Simulation summary

## KNa₃I₄ [Pm3̄m]
DFT-HSE06 results
remark: doubtful: it includes the strain energy of another functional's geometry
energy of mixing from NaI and KI in the Fm-3m structure: 28.36 meV/atom

## KNaI₂ [P4/mmm]
PET-OMAD-S (machine-learned potential) results
energy of mixing from NaI and KI in the Fm-3m structure: 27.17 meV/atom